Formula & Symmetry & Case & Functional & Strain energy per atom [meV per atom] & Average in-plane normal stress (+ tensile, − compressive) [GPa] \\
\hline
ordered Ga4Sn0.5Ge0.5O8 & P-1 & (010)-plane biaxial strain: -3%, cell clamped out of plane & GFN1-xTB (tight binding) & 19.75 & -9.832 \\
TiC & P63/mmc & (10-10)-plane biaxial strain: +2%, cell clamped out of plane & PET-OMat-S (machine-learned potential) & 12.98 & 8.308 \\